First-principles data

According to PBEsol ΔSCF on r2SCAN+rVV10 geometries, a C atom (bonded to H, 2 C and Hf; one of 10 alike) of intact adsorbed HfCp2Me2 on dehydrated amorphous SiO2 surface exposing strained silicon atoms and bearing 1.4 free OH groups per square nanometer (coverage 0.69 × 10¹⁴ cm⁻²) (remark: not checked against measurements; one small patch, and a learned potential made the glass; the surface is metastable, as it has a lower form; partly dissociated, with a bond stretched by over 18%; at best metastable, as a reacted form is lower) has a core-level C 1s binding-energy shift (relative to C bonded to H, 2 C and Hf in gaseous HfCp2Me2) of 1.26 eV.
According to HSE06 ΔSCF on r2SCAN+rVV10 geometries, a C atom (in C3H9Si; bonded to 3 H and Si; C-Si 1.90 Å) of reacted SiMe3Cl (split into C3H9Si (on O) and Cl (on Hf)) on bare amorphous HfO2 substrate (coverage 0.84 × 10¹⁴ cm⁻²) (remark: not checked against measurements; one small patch, and a learned potential made the glass; other products may be lower) has a C 1s core-level shift with respect to C bound to 3 H and Si in gaseous trimethylchlorosilane of -0.55 eV.